Computed values

Q: What does GGA-PBEsol give for a PbSi5(1 1 0) slab (C2/m, monoclinic) (3.9 Å film)?
A: The surface energy γ is 0.8 J m⁻².

Q: What does GGA-PBE give for a delafossite CoPtO2(11-20) slab (4.3 Å film)?
A: The surface energy γ is 1.6 J m⁻².